DFT results

Calculations on AlCuTa (Amm2) with r²SCAN yield a σ_abs/V for a small spherical nanoparticle in water at λ = 400–700 nm of 16 μm²/μm³ and a σ_abs/V for a small spherical nanoparticle in water at λ = 700–1350 nm of 4.1 μm²/μm³.

Calculations on Ga2AgMg3Y3 (P-62m) with r²SCAN yield a σ_abs/V for a small spherical nanoparticle in water at λ = 400–700 nm of 19 μm²/μm³ and a σ_abs/V for a small spherical nanoparticle in water at λ = 700–1350 nm of 5.6 μm²/μm³.

With r²SCAN, we obtain for InLa2F2 (I4/mmm) a σ_abs/V for a small spherical nanoparticle in water at λ = 400–700 nm of 18 μm²/μm³ and a σ_abs/V for a small spherical nanoparticle in water at λ = 700–1350 nm of 9.1 μm²/μm³.

Calculations on Mg4PtAg2 (R-3m) with r²SCAN yield a σ_abs/V for a small spherical nanoparticle in water at λ = 400–700 nm of 20 μm²/μm³ and a σ_abs/V for a small spherical nanoparticle in water at λ = 700–1350 nm of 3.7 μm²/μm³.

With r²SCAN, we obtain for Sn4Ni2Y3 (C2/m) a σ_abs/V for a small spherical nanoparticle in water at λ = 400–700 nm of 13 μm²/μm³ and a σ_abs/V for a small spherical nanoparticle in water at λ = 700–1350 nm of 6.4 μm²/μm³.

Calculations on Pt3NiSi4 (P21/m) with r²SCAN yield a σ_abs/V for a small spherical nanoparticle in water at λ = 400–700 nm of 11 μm²/μm³ and a σ_abs/V for a small spherical nanoparticle in water at λ = 700–1350 nm of 8.1 μm²/μm³.

With r2SCAN+rVV10, we obtain for MgBi2 (C2/m) a σ_abs/V for a small spherical nanoparticle in water at λ = 400–700 nm of 14 μm²/μm³ and a σ_abs/V for a small spherical nanoparticle in water at λ = 700–1350 nm of 4.2 μm²/μm³.

With r²SCAN, we obtain for Zn2Sc2Y (P4/mbm) a σ_abs/V for a small spherical nanoparticle in water at λ = 400–700 nm of 28 μm²/μm³ and a σ_abs/V for a small spherical nanoparticle in water at λ = 700–1350 nm of 5.8 μm²/μm³.

With r²SCAN, we obtain for Zn2RuY3 (Cmmm) a σ_abs/V for a small spherical nanoparticle in water at λ = 400–700 nm of 18 μm²/μm³ and a σ_abs/V for a small spherical nanoparticle in water at λ = 700–1350 nm of 7.9 μm²/μm³.

Calculations on GaZn5Y2 (Cmcm) with r²SCAN yield a σ_abs/V for a small spherical nanoparticle in water at λ = 400–700 nm of 18 μm²/μm³ and a σ_abs/V for a small spherical nanoparticle in water at λ = 700–1350 nm of 5.3 μm²/μm³.

With r²SCAN, we obtain for Sr2Cu5Ga4 (Fmmm) a σ_abs/V for a small spherical nanoparticle in water at λ = 400–700 nm of 20 μm²/μm³ and a σ_abs/V for a small spherical nanoparticle in water at λ = 700–1350 nm of 4.8 μm²/μm³.

With r²SCAN, we obtain for PdTi6Sb2 (P-62m) a σ_abs/V for a small spherical nanoparticle in water at λ = 400–700 nm of 14 μm²/μm³ and a σ_abs/V for a small spherical nanoparticle in water at λ = 700–1350 nm of 4.3 μm²/μm³.

Calculations on Zn2Sr3Ge3 (Cmcm) with r²SCAN yield a σ_abs/V for a small spherical nanoparticle in water at λ = 400–700 nm of 9.8 μm²/μm³ and a σ_abs/V for a small spherical nanoparticle in water at λ = 700–1350 nm of 2.8 μm²/μm³.

With r²SCAN, we obtain for Ca2Pt2As (Immm) a σ_abs/V for a small spherical nanoparticle in water at λ = 400–700 nm of 18 μm²/μm³ and a σ_abs/V for a small spherical nanoparticle in water at λ = 700–1350 nm of 3.4 μm²/μm³.

Calculations on ZnPd2Ti (Pmmn) with r²SCAN yield a σ_abs/V for a small spherical nanoparticle in water at λ = 400–700 nm of 14 μm²/μm³ and a σ_abs/V for a small spherical nanoparticle in water at λ = 700–1350 nm of 4.6 μm²/μm³.

With r²SCAN, we obtain for Ca2MgCu3Sn4 (P-4m2) a σ_abs/V for a small spherical nanoparticle in water at λ = 400–700 nm of 16 μm²/μm³ and a σ_abs/V for a small spherical nanoparticle in water at λ = 700–1350 nm of 6.8 μm²/μm³.